First-principles data

Compound & Method & Remark & Log10 of an upper bound on the high-pressure rate constant in s⁻¹ (200 °C) & Log10 of an upper bound on the high-pressure rate constant in s⁻¹ (300 °C) & Log10 of an upper bound on the high-pressure rate constant in s⁻¹ (400 °C) \\
\hline
the gas-phase reaction B(NH2)2(NMe2) → B(NH2)2 + NMe2 & a collision-limit estimate on r2SCAN-D4//PBE0-D3(BJ) & not checked against measurements & -27.7 & -19.5 & -13.8 \\